* SbOF3 in P-1: r²SCAN+rVV10 electron affinity EEA of the free-standing monolayer 6.06 eV, layer thickness d (between outermost atomic centres) 4.37 angstrom, center-to-center distance between adjacent layers in the bulk 4.77 angstrom, nearest atom-pair distance across the interlayer gap 2.67 angstrom
* PaS₂I in Pmmn: r²SCAN+rVV10 electron affinity EEA of the free-standing monolayer 5.47 eV, layer thickness d (between outermost atomic centres) 7.70 angstrom, center-to-center distance between adjacent layers in the bulk 8.53 angstrom, nearest atom-pair distance across the interlayer gap 3.83 angstrom